Computed values

Crystal & Symmetry & System & Functional & Remark & Result \\
\hline
SnS$_{0.625}$Te$_{0.375}$ & Pnma & random alloy & HSE06 & - & calculated band gap in the presence of spin-orbit coupling 1.14 eV; calculated min. direct gap 1.44 eV \\
ZnSnSb$_{1.792}$P$_{0.208}$ & I$\bar{4}$2d & random alloy & HSE06 & - & calculated band gap in the presence of spin-orbit coupling 0.40 eV; calculated bowing parameter b of the energy gap 1.35 eV; optical bowing coefficient including spin–orbit interaction 1.19 eV \\
Ba$_{0.492}$Sr$_{0.508}$O & Fm$\bar{3}$m & random alloy & HSE06 & - & calculated band gap in the presence of spin-orbit coupling 3.80 eV \\
tin triphosphide (SnP$_3$) & R$\bar{3}$m & - & r²SCAN & - & calculated band gap in the presence of spin-orbit coupling 0.00 eV \\
Ta4C3N & Pm-3m & - & r²SCAN & - & calculated band gap in the presence of spin-orbit coupling 0.00 eV \\
Y$_{1.8}$Sc$_{0.2}$Si$_2$O$_7$ & C2/m & random alloy & HSE06 & - & calculated band gap in the presence of spin-orbit coupling 6.61 eV; calculated bowing parameter b of the energy gap 0.06 eV \\
CuGaS1.25Se0.75 & I-42d & random alloy & HSE06 & - & calculated band gap in the presence of spin-orbit coupling 1.79 eV; calculated bowing parameter b of the energy gap 0.16 eV \\
Zn$_{0.25}$Cd$_{0.75}$TiO$_3$ & R$\bar{3}$ & random alloy & HSE06 & - & calculated band gap in the presence of spin-orbit coupling 4.74 eV; calculated min. direct gap 4.87 eV; calculated bowing parameter b of the energy gap -0.03 eV \\
AlSb$_{0.927}$N$_{0.073}$ & F$\bar{4}$3m & random alloy & HSE06 & - & calculated band gap in the presence of spin-orbit coupling 0.66 eV \\
Hf$_3$ZrN$_4$ & P6$_3$/mmc & - & r²SCAN & - & calculated band gap in the presence of spin-orbit coupling 0.00 eV \\
Sr$_2$Mg$_{0.75}$Ca$_{0.25}$WO$_6$ & I4/m & random alloy & HSE06 & The cell didn't keep the structure that is given, since the atoms of one kind of site moved 0.30 Å together, so its values are those of a distorted form & calculated band gap in the presence of spin-orbit coupling 4.51 eV; calculated min. direct gap 4.57 eV \\
Bi$_2$O$_{2.833}$S$_{0.167}$ & P2$_1$/c & random alloy & HSE06 & - & calculated band gap in the presence of spin-orbit coupling 2.90 eV \\